With PBEsol ΔSCF on r2SCAN+rVV10 geometries, we obtain for a Si atom (in C4H13N2Si; bonded to H and 2 N, and to N of the surface) of the adsorbed product of the step N-SiH2(NEt2)* + NH2 → N-SiH(NH2)(NEt2)* + H (earlier: SiH2(NEt2)2 binds at N-H and loses NEt2 as HNEt2) on Si₃N₄(0001) (β phase, NH₂: 6.0 nm⁻², NH: 6.0 nm⁻²) (adsorption density 0.67 nm⁻²) (remark: not checked against measurements; the product may have lower forms) a Si 2p3/2 BE shift relative to Si with 2 H and 2 N neighbors in free SiH2(NEt2)2 molecules of -1.06 eV. With PBEsol ΔSCF on r2SCAN+rVV10 geometries, we obtain for a Si atom (bonded to 2 F, and to O of the surface) of intact adsorbed SiF2 on α-cristobalite SiO2(101) with 2.4 OSiMe3 and 2.4 OH per nm² (coverage 0.61 per nm²) (remark: not checked against measurements; one of several forms of this termination; at best metastable, as a reacted form is lower) a ΔEB(Si 2p3/2) relative to Si bound to 2 F in SiF₂(g) of -2.79 eV.